compound, symmetry, method, theoretical smallest direct gap [eV]
In3GaTe2Se2, Cm, PBE0@PBE, 1.164